First-principles data

compound  space group  system  theory  intrinsic resistivity at 300 K [μΩ-cm]
ScNb$_2$Si$_2$  P4/mbm, No. 127  -  r2SCAN meta-GGA  18.4
infinite-layer SrCuO2  P4/mmm  +1.2% uniaxial strain along [110]  DFT (PBEsol)  10.7
PtPd2Au  P4/mmm  -  r2SCAN meta-GGA  7.3
VW  Amm2, No. 38  constrained to the TiW lattice  r2SCAN meta-GGA  21.3
Ta$_2$MoGa  P4/mmm, No. 123  -  r2SCAN meta-GGA  27.8
D019 YMg$_3$  P6$_3$/mmc, No. 194  -  DFT (PBEsol)  35.8
TiNi$_3$Zn$_2$  P4/mmm, No. 123  -  DFT (PBEsol)  21.0
CoNiCuAl$_3$  P3m1, No. 156  (11$\bar{2}$0) biaxial strain, ε$_∥$ = +1.6%, ε$_⊥$ = 0  r2SCAN meta-GGA  9.3